Simulation summary

[r2SCAN+D4] TiGaTeSeSCl in P-3m1, No. 164: V/N = 25.2 Å³/atom
[r2SCAN+rVV10] Ir2Os in I4/mmm, No. 139: V/N = 14.0 Å³/atom